We ran ωB97M-V/C-PCM//B3LYP-D4 on Si-H bond cleavage in SiH<sub>2</sub>(CH<sub>3</sub>)-H, a cluster model of H-rich SiC or SiCO, by aqueous OH⁻ (3 further explicit waters, etchant at 1 mol/L, associative path) (remark: this method missed its lab check; the change with temperature is unreliable) and found that its log10 of the Eyring rate per bond in s⁻¹ (80 °C, 1 mol/L of etchant) is 2.5.
When wet-etch cleavage of the Si-C bond of SiF<sub>3</sub>-CF<sub>3</sub> by HF<sub>2</sub>⁻ in water (cluster stand-in for an as-deposited or plasma-exposed low-k film) (3 further explicit waters, etchant at 1 mol/L, associative path) is calculated with PBE0-D3(BJ)/SMD//B3LYP-D4 (remark: this method missed its lab check; the change with temperature is unreliable), the log10 of the Eyring rate per bond in s⁻¹ (80 °C, 1 mol/L of etchant) is -3.4.
We ran PBE0-D3(BJ)/SMD//B3LYP-D4 on the aqueous cleavage of the Ge-Si bond of Ge(SiH3)(OH)2-SiH3 (a cluster model of SiGe) by water (6 further explicit waters, in pure water, direct path with no adduct) (remark: this method missed its lab check; the change with temperature is unreliable; ωB97M-V's barriers for Ge and SiGe are far above those from measured etch rates) and found that its log10 of the Eyring rate per bond in s⁻¹ (80 °C, in pure water) is -9.8 and its log10 of the Eyring rate per bond in s⁻¹ (160 °C, in pure water) is -7.5.
When the aqueous cleavage of the Si-C bond of Si(OH)3-CH3 (a cluster model of a low-k organosilicate) by HF (no further explicit waters, etchant at 1 mol/L, associative path) is calculated with PBE0-D3(BJ)/SMD//B3LYP-D4 (remark: this method missed its lab check; the change with temperature is unreliable), the log10 of the Eyring rate per bond in s⁻¹ (80 °C, 1 mol/L of etchant) is -10.7.
When the wet chemical oxidation of the Cd-Se bond in CdSe (cluster model Cd(OH)(H<sub>2</sub>O)<sub>2</sub>-SeH) by aqueous H<sub>2</sub>O<sub>2</sub> (3 further explicit waters, etchant at 1 mol/L, multistep oxidation) is calculated with ωB97M-V/C-PCM//B3LYP-D4 (remark: this method missed its lab check; the change with temperature is unreliable; probably too high, as this functional overestimates saddles with a long O-O bond; the metal has fewer neighbors than in many solids, so may react far more easily than its film; the metal may hold too few waters; ωB97M-V's barriers on metals are below measured ones), the log10 of the Eyring rate per bond in s⁻¹ (80 °C, 1 mol/L of etchant) is -5.7.
When the aqueous etch step in which HF<sub>2</sub>⁻ breaks the Si-O bond of the Al-silicate cluster Si(OH)<sub>3</sub>-OAl(OH)<sub>2</sub>(H<sub>2</sub>O) (3 further explicit waters, etchant at 1 mol/L, associative path) is calculated with LC-ωPBE-D3(BJ)/SMD//B3LYP-D4 (remark: this method missed its lab check; the change with temperature is unreliable; the metal has fewer neighbors than in many solids, so may react far more easily than its film; the metal may hold too few waters; forms with a further bridge, which can be much lower, were left out), the log10 of the Eyring rate per bond in s⁻¹ (80 °C, 1 mol/L of etchant) is 4.1.
We ran LC-ωPBE-D3(BJ)/SMD//B3LYP-D4 on the reaction of the Cl⁻ anion with In(OH)<sub>2</sub>(H<sub>2</sub>O)–OIn(OH)<sub>2</sub>(H<sub>2</sub>O) (model compound for In<sub>2</sub>O<sub>3</sub>) that cleaves the In–O linkage in water (3 further explicit waters, etchant at 1 mol/L, a path on which the metal first binds the new group) (remark: this method missed its lab check; the change with temperature is unreliable; the metal has fewer neighbors than in many solids, so may react far more easily than its film; the metal may hold too few waters; ωB97M-V's barriers on metals are below measured ones; forms with a further bridge, which can be much lower, were left out) and found that its log10 of the Eyring rate per bond in s⁻¹ (80 °C, 1 mol/L of etchant) is 6.5.
We ran ωB97M-V/C-PCM//B3LYP-D4 on the wet-etch step in which H<sub>3</sub>PO<sub>4</sub> in water breaks the In-O bond of the In<sub>2</sub>O<sub>3</sub> cluster model In(OH)F(H<sub>2</sub>O)-OIn(OH)<sub>2</sub>(H<sub>2</sub>O) (3 further explicit waters, etchant at 1 mol/L, a path on which the metal first binds the new group) (remark: this method missed its lab check; the change with temperature is unreliable; the metal has fewer neighbors than in many solids, so may react far more easily than its film; the metal may hold too few waters; ωB97M-V's barriers on metals are below measured ones; forms with a further bridge, which can be much lower, were left out) and found that its log10 of the Eyring rate per bond in s⁻¹ (80 °C, 1 mol/L of etchant) is 5.3 and its log10 of the Eyring rate per bond in s⁻¹ (160 °C, 1 mol/L of etchant) is 6.5.
We ran ωB97M-V/C-PCM//B3LYP-D4 on W–N bond cleavage in WO<sub>2</sub>(OH)-NHWO<sub>2</sub>OH (a cluster model of the oxidized tungsten nitride surface) by F⁻ in aqueous solution (3 further explicit waters, etchant at 1 mol/L, a path on which the metal first binds the new group) (remark: this method missed its lab check; the change with temperature is unreliable; the metal has fewer neighbors than in many solids, so may react far more easily than its film; the metal may hold too few waters; ωB97M-V's barriers on metals are below measured ones; forms with a further bridge, which can be much lower, were left out) and found that its log10 of the Eyring rate per bond in s⁻¹ (80 °C, 1 mol/L of etchant) is 4.9.
When H<sub>3</sub>PO<sub>4</sub>-assisted hydrolysis of the Si–N bond in the silicon oxynitride cluster model Si(OSiH<sub>3</sub>)(NH<sub>2</sub>)<sub>2</sub>-NHSiH<sub>3</sub> in aqueous solution (3 further explicit waters, etchant at 1 mol/L, associative path) is calculated with PBE0-D3(BJ)/SMD//B3LYP-D4 (remark: this method missed its lab check; the change with temperature is unreliable; probably overstates the barrier, as another protonated group would leave first; another of the molecules may react from a side branch more easily; ωB97M-V's Si-N barriers are far below those from measured etch rates), the log10 of the Eyring rate per bond in s⁻¹ (80 °C, 1 mol/L of etchant) is 3.7 and the log10 of the Eyring rate per bond in s⁻¹ (160 °C, 1 mol/L of etchant) is 5.3.
We ran PBE0-D3(BJ)/SMD//B3LYP-D4 on oxidative attack by aqueous H<sub>2</sub>SO<sub>5</sub> on the Ge–H bond of the Ge model cluster Ge(GeH<sub>3</sub>)<sub>3</sub>-H (3 further explicit waters, etchant at 1 mol/L, its parts already together, one-step oxidation) (remark: this method missed its lab check; the change with temperature is unreliable; B3LYP-D4 and ωB97M-V disagree, so the saddle may be misplaced; ωB97M-V's barriers for Ge and SiGe are far above those from measured etch rates) and found that its log10 of the Eyring rate per bond in s⁻¹ (80 °C, 1 mol/L of preassociated etchant) is -0.7 and its log10 of the Eyring rate per bond in s⁻¹ (130 °C, 1 mol/L of preassociated etchant) is -0.1.
We ran LC-ωPBE-D3(BJ)/SMD//B3LYP-D4 on the aqueous cleavage of the Ge-H bond of Ge(SiH3)3-H (a cluster model of SiGe) by water (helped by H3PO4) (3 further explicit waters, etchant at 1 mol/L, direct path with no adduct) (remark: this method missed its lab check; the change with temperature is unreliable; ωB97M-V's barriers for Ge and SiGe are far above those from measured etch rates) and found that its log10 of the Eyring rate per bond in s⁻¹ (80 °C, 1 mol/L of etchant) is -11.2 and its log10 of the Eyring rate per bond in s⁻¹ (160 °C, 1 mol/L of etchant) is -8.5.